Calculated properties

Formula & Case & Functional & Remark & Result \\
\hline
GaAlAs2 (space group P-4m2) in which Te replaces 3.12% of the As atoms (6.8×10²⁰ cm⁻³) & ordered alloy phase, periodic dopants in the neutral charge state, undoped r2SCAN lattice vectors, spin-orbit effects omitted & HSE06 on r2SCAN geometries & not checked against measurements & band velocity at E_F normalised to the undoped value after correction for band folding by the dopant array 1.01; spectral weight of the unfolded band at the Fermi surface 98 %; Te contribution to the band at the Fermi level 2.6 %; replaced-atom character of the undoped band at the Fermi surface 1.1 % \\
2H-MoTe2 (P63/mmc) substitutionally doped with iodine to 2.6×10²⁰ cm⁻³ (1% of the tellurium sites) & layered bulk, neutral dopants in a periodic supercell, undoped r2SCAN+rVV10 lattice parameters, without SOC & LAK on r2SCAN+rVV10 geometries & not checked against measurements & band velocity at E_F normalised to the undoped value after correction for band folding by the dopant array 1.01; spectral weight of the unfolded band at the Fermi surface 96 %; I contribution to the band at the Fermi level 0.3 %; replaced-atom character of the undoped band at the Fermi surface 0.2 % \\